| formula | symmetry | functional | shear elastic modulus [GPa] | modulus of elasticity [GPa] |
|---|---|---|---|---|
| KGaC₂O₆ | R3̄, rhombohedral | DFT (r2SCAN) | 34 | 88 |